Q: What does DFT (PBEsol) give for orthorhombic Bi2S2Se [Immm] (remark: without LO-TO splitting)?
A: The highest phonon wavenumber at q = 0 (without LO–TO splitting) is 213 1/cm.

Q: What does PET-MAD-S 1.6 (machine-learned potential) give for orthorhombic Be2SiCN4 [I212121]?
A: The volume per atom is 7.5 Å3/atom.

Q: What does hybrid DFT (HSE06) give for rhombohedral CoAl4 intermetallic [R-3m]?
A: The formation energy per atom is -0.10 eV per atom.
As measured, CoAl4 (phase not stated) has a formation enthalpy of -38.5 kcal/mol (298 K).

Q: What does HSE12s give for orthorhombic V2Ag intermetallic [Fmmm]?
A: The computed band gap is 0.00 eV.